Calculated properties

Rb2Sb2SSe3 (P1) / PET-OMAD-S (machine-learned potential) / shear modulus (VRH average) 6.68 GPa / E_VRH 17.25 GPa / Poisson's ratio (Hill) 0.292 / isotropic aggregate V_P 2.356 km/s / v_t (polycrystal) 1.278 km/s / Debye temperature (elastic) 130.2 K
AgTl2AlF6 (Fm-3m) / WC / calculated E_g (direct) 2.864 eV
MgCdZn3S5 (No. 160), uniaxial strain ε = -1% along [1-100] / DFT (PBEsol) / static dielectric constant 8.8
Pb5SnS5Se (No. 156), (0001) biaxial strain, ε = +3.6% / DFT (r2SCAN) (remark: doubtful: the gap is so narrow that the bands may be crossed or inverted) / calculated E_g (direct) 0.514 eV
YScAu2O6 (No. 10) / rMS-RPBEl / average electron effective mass 3.16 m0
Sc2HfN2 (No. 71) / TM / mean atomic volume 13.9 Å³/atom
Mg6IrRh2 (No. 164) / DFT (PBEsol) / elastic constant C33 155.3 GPa / elastic constant C44 39.18 GPa / Poisson's ratio (Hill) 0.280 / isotropic aggregate V_P 4.908 km/s / v_t (polycrystal) 2.714 km/s / Debye temperature (elastic) 354.4 K
SrPtSeO6 (No. 149) / DFT (PBEsol) / directionally averaged hole effective mass (harmonic mean) 3.141 m0 / shear modulus (VRH average) 50.50 GPa / E_VRH 131.9 GPa / elastic constant C11 242.0 GPa / elastic constant C12 124.6 GPa
Mg3Cd3HfO8 (No. 12) / r2SCAN+D3(BJ) / calculated band gap 1.68 eV
Cs3RbCa4As2Sb2 (No. 107) / DFT (PBEsol) / E_f -0.85 eV/atom
FeCo2PdN (No. 123), +2.25% shear deformation between [110] and [001] / hybrid DFT (HSE06) / density of electronic states g(E) within roughly 0.2 eV on either side of the Fermi level 0.243 states/eV per atom / degree of spin polarisation around E_F -70.48 % / maximum local spin moment 3.293 μB / elastic strain energy 1.307 meV atom⁻¹ / shear stress component 1.526 GPa
Sn4SSeTe2 (R3m), on the lattice of Pb4SSeTe2 / hybrid DFT (HSE06) / calculated E_g (direct) 0.580 eV
Lu3GaAlN5 (No. 107), cell parameters taken from Sc3GaAlN5 / hybrid DFT (HSE06) (remark: doubtful) / calculated E_g (direct) 0.650 eV
W2GeSi3 (No. 123) / PET-OMAD-S (machine-learned potential) / shear modulus (VRH average) 161.5 GPa / E_VRH 385.0 GPa / elastic constant C11 433.4 GPa / elastic constant C12 65.03 GPa / elastic constant C13 98.70 GPa / elastic constant C33 492.3 GPa
SiGe (No. 164) / MS2 / relative energy vs. the sphalerite-type polymorph -8.85 meV atom⁻¹
KLaO2 (No. 166), pressurized to 7.5 GPa / PBE0@PBE / calculated band gap 5.94 eV
MgRh5 (No. 155), (0001) biaxial strain, ε = -2.4% / hybrid DFT (HSE06) / mean atomic volume 13.4 Å³/atom
Fe2CoPd3 (No. 10) / WC / calculated band gap 0.00 eV
Ti3Al5 (No. 123) / DFT (PBEsol) / calculated band gap 0.00 eV
W2O3 (No. 167) / hybrid DFT (HSE06) / E_f -1.47 eV/atom
SnPbSi2S6 (P312) / hybrid DFT (HSE06) / calculated E_g (direct) 1.731 eV
211 MAX phase Hf2AlC / DFT (r2SCAN) (remark: without LO-TO splitting) / highest phonon wavenumber at q = 0 (without LO–TO splitting) 600 1/cm
WNbAl10 (No. 149) / HISS / mean atomic volume 15.4 Å³/atom
MgHg2Zn2Te5 (R3m) / hybrid DFT (HSE06) / calculated band gap 1.05 eV